Within G0W0@r²SCAN (with r²SCAN's spin-orbit coupling added), beta′-As$_{2}$Te$_{3}$ is found to have a computed spin-orbit-corrected G0W0 minimum direct gap of 0.58 eV and a computed G0W0+SOC direct–fundamental gap difference of 0.05 eV.